First-principles data

ScThS3 [Cmcm] by r2SCAN+rVV10 => volume 21 Å³/atom
BaPtSn3 [I4mm] by r2SCAN => volume 27 Å³/atom
BeSb2 [P-4m2] by r2SCAN+rVV10 => volume 23 Å³/atom
Na2PdPt2Se4 [Fmmm] by r2SCAN+rVV10 => volume 23 Å³/atom
ReAl6 [Cmcm] by PBE => volume 16 Å³/atom
Tl2Ba3I8 [C2] by r2SCAN+rVV10 => volume 43 Å³/atom
Li2HfO3 [C2/c] by HSE06 => volume 10 Å³/atom
KGaSi [P63/mmc] by r2SCAN => volume 27 Å³/atom